Calculated properties

Task: estimate the r2SCAN+rVV10 result for Ni on the Ta site in D022 tantalum trialuminide (substitution level 1/9).
Answer: substitutional energy 1.21 eV

Task: estimate the PBEsol result for Mn on the Co site (next to 4 Co and 8 Pt) in intermetallic FeCo$_{3}$Pt$_{4}$ (space group I4/mmm) (substitution level 1/12).
Answer: substitutional energy -0.48 eV

Q: What does PET-OMat-S (machine-learned potential) give for Si on the Al site (next to 12 Al) in intermetallic NiAl$_{7}$ (space group Fm$\bar{3}$m) (substitution level 1/28)?
A: The substitutional energy is 0.23 eV.

Q: What does r2SCAN give for Ga on the Au site in intermetallic LaAu$_{2}$ZnAl$_{2}$ (space group C2/m) (substitution level 1/8)?
A: The substitutional energy is 0.54 eV.

Task: estimate the r2SCAN+rVV10 result for Pb on the Ta site in tantalum disulfide (TaS$_{2}$) (space group R$\bar{3}$m) (substitution level 1/8).
Answer: substitutional energy 4.05 eV

Q: What does MACE-MPA-0 (machine-learned potential) give for Ru on the Cu site in orthorhombic copper germanium selenide (substitution level 1/10)?
A: The substitutional energy is 1.53 eV.

Task: estimate the WC result for Si on the Ga site (next to 1 Ga, 1 S and 2 Te) in a sheet of Ga2 S1 Te1 (substitution level 1/16) (remark: doubtful: it includes the strain energy of another functional's geometry).
Answer: substitutional energy 1.23 eV

Task: estimate the SevenNet-l3i5 (machine-learned potential) result for Sr on the Ca site in calcium disilicide (CaSi$_{2}$) (space group I4$_{1}$/amd) (substitution level 1/18).
Answer: substitutional energy -0.02 eV

Task: estimate the r2SCAN result for Ni on the Cu site in intermetallic Co$_{2}$AgCu (space group I4/mmm) (substitution level 1/9) (remark: doubtful: it includes the strain energy of another functional's geometry).
Answer: substitutional energy 0.04 eV

Q: What does HSE06 give for Y substituting for Sr in Sr2SnO4 (space group P42/ncm) (1 in 8)?
A: The substitutional energy is 0.25 eV.

Q: What does SCAN+rVV10 give for Zr substituting for Cd in wurtzite CdS (space group P63mc) (1 in 18) (remark: doubtful: it includes the strain energy of another functional's geometry)?
A: The substitutional energy is -0.01 eV.

Q: What does r2SCAN give for Ni substituting for Co in YCo2SiP (space group I4mm) (1 in 10) (remark: doubtful: it includes the strain energy of another functional's geometry)?
A: The substitutional energy is -0.34 eV.

Task: estimate the PBEsol result for Ni substituting for Ir (site 3 of 3) in Ca2Ir5B4 (space group Fmmm) (1 in 15).
Answer: substitutional energy 0.56 eV

Task: estimate the PBEsol result for Li substituting for Sb in Sb2Se2Te (space group R-3m) (1 in 26) (remark: doubtful: it includes the strain energy of another functional's geometry).
Answer: substitutional energy -0.74 eV

Q: What does PBEsol give for H substituting for N in TaN (space group P-62m) (1 in 18)?
A: The substitutional energy is 3.67 eV.

Q: What does PBEsol give for Fe on the Cu site in intermetallic Ir$_{4}$CuAl$_{5}$ (space group P4/mmm) (substitution level 1/4) (remark: doubtful)?
A: The substitutional energy is -0.44 eV.

Task: estimate the PET-OMAD-S (machine-learned potential) result for Rb on the K site in potassium hafnium tantalum oxide K$_{2}$HfTaO$_{6}$ (space group Fm$\bar{3}$m) (substitution level 1/8).
Answer: substitutional energy 0.30 eV

Q: What does rVV10 give for Cl substituting for S (site 2 of 2) in Ge3S2Se (space group P21/m) (1 in 8)?
A: The substitutional energy is 0.13 eV.

Q: What does MACE-MPA-0 (machine-learned potential) give for Zr on the Sc site in intermetallic Sc$_{2}$HfIn (space group P4/mmm) (substitution level 1/16)?
A: The substitutional energy is 0.09 eV.

Q: What does SevenNet-0 (machine-learned potential) give for Ni on the Ir site (next to 6 Gd and 3 In) in intermetallic GdIrIn (space group P31m) (substitution level 1/9)?
A: The substitutional energy is 0.38 eV.

Task: estimate the r2SCAN+rVV10 result for the point defect Se_Cl (next to 3 K, 1 Rb and 2 Tl) in RbK₂TlCl₄ (space group P2/m, No. 10) (1 in every 16 substituted) (remark: doubtful: it includes the strain energy of another functional's geometry).
Answer: substitutional energy 3.12 eV

Q: What does vdW-DF2 give for Zn substituting for Cu in Au5CuBi (space group P4/mmm) (1 in 4) (remark: doubtful: it includes the strain energy of another functional's geometry)?
A: The substitutional energy is -0.46 eV.

Task: estimate the PBEsol result for Ga on the B site in strontium iridium boride SrIr$_{2}$B$_{2}$ (space group Fddd) (substitution level 1/12).
Answer: substitutional energy 0.97 eV

Q: What does MACE-MPA-0 (machine-learned potential) give for P on the Se site (next to 1 Ag and 3 Pt) in platinum silver selenide Pt$_{2}$AgSe$_{4}$ (space group P2/m) (substitution level 1/16)?
A: The substitutional energy is 0.02 eV.